DFT results

We ran MS-PBEl on the (11-20) surface of KInSbH (space group R3m) (9.1 Å film) (remark: doubtful: it includes the strain energy of another functional's geometry) and found that its surface energy is 0.34 J/m².
We ran r²SCAN+SOC on a (001) slab of monoclinic IrPdSi$_{2}$ (space group P2$_{1}$/m) (12.1 Å slab) (remark: doubtful: it includes the strain energy of another functional's geometry) and found that its surface energy is 2.02 J/m².
We ran DFT-PBEsol on a (11$\bar{2}$0) slab of trigonal Zr$_{3}$VIn$_{2}$C$_{2}$ (space group P3m1) (4.9 Å slab) and found that its surface energy is 2.07 J/m².
When the (100) surface of AgCuSn (space group I4/mmm) (4.1 Å film) is calculated with BEEF-vdW (remark: doubtful: it includes the strain energy of another functional's geometry), the surface energy is 0.64 J/m².
When a (001) slab of monoclinic CsHgBrI$_{2}$ (space group P2$_{1}$/m) (8.2 Å slab) is calculated with DFT-HSE06, the surface energy is 0.04 J/m².
When the (10-10) surface of Ba2Ag (space group P-3m1) (4.1 Å film) is calculated with TM (remark: doubtful: it includes the strain energy of another functional's geometry), the surface energy is 0.54 J/m².
When a (110) slab of tetragonal HfTiAuCu (space group P4mm) (6.9 Å slab) is calculated with HISS (remark: doubtful: it includes the strain energy of another functional's geometry), the surface energy is 1.89 J/m².
We ran DFT-HSE06 on a (111) slab of cubic Cs$_{2}$BiF$_{6}$ (space group Fm$\bar{3}$m) (16.1 Å slab) (remark: doubtful: it includes the strain energy of another functional's geometry) and found that its surface energy is 0.04 J/m².
We ran MS0 on the (100) surface of AuAg2 (space group Immm) (5.7 Å film) (remark: doubtful: it includes the strain energy of another functional's geometry) and found that its surface energy is 1.07 J/m².
When a (100) slab of tetragonal ordered PbS$_{0.2}$Se$_{0.4}$Te$_{0.4}$ (space group I4mm) (9.3 Å slab) is calculated with r²SCAN+SOC (remark: doubtful: it includes the strain energy of another functional's geometry), the surface energy is 0.20 J/m².
When a (100) slab of tetragonal ordered SnAs$_{0.8}$P$_{0.2}$ (space group I4/mmm) (8.0 Å slab) is calculated with DFT-HSE06 (remark: doubtful: it includes the strain energy of another functional's geometry), the surface energy is 0.43 J/m².
When a (10$\bar{1}$0) slab of hexagonal Zr$_{2}$V$_{3}$Ir (space group P6$_{3}$/mmc) (8.9 Å slab) is calculated with DFT-HSE06 (remark: doubtful: it includes the strain energy of another functional's geometry), the surface energy is 2.47 J/m².